{"formula": "hexacoordinate site on the (01-12) face of GaF3", "case": "vacancy left by removing a top Ga atom (originally bonded to 6 F) and 3 F, periodic surface cell, 2.01 nm² in area", "xc": "r2SCAN+rVV10", "remark": "not checked against measurements", "change in energy once the other metal atoms can change sites [eV]": -0.97}